{"formula": "Pt3Pd3W2", "sg": "C222, No. 21", "xc": "HISS", "DOS within ~0.2 eV of E_F [states/eV per atom]": 0.420}
{"formula": "Ir3Te4", "sg": "R-3m, No. 166", "case": "+0.8% biaxial strain in the (11-20) plane", "xc": "v2-sregTM", "DOS within ~0.2 eV of E_F [states/eV per atom]": 0.928}
{"formula": "NiPdBa2Sb2", "sg": "P-6m2, No. 187", "case": "+2.4% biaxial strain in the (0001) plane", "xc": "WC", "DOS within ~0.2 eV of E_F [states/eV per atom]": 0.919, "spin polarization near the Fermi level [%]": -23.90, "maximum local spin moment [μ_B]": 0.366}
{"formula": "Ga2CuCoSr", "sg": "P4/mmm, No. 123", "xc": "optB88-vdW+SOC", "DOS within ~0.2 eV of E_F [states/eV per atom]": 0.415}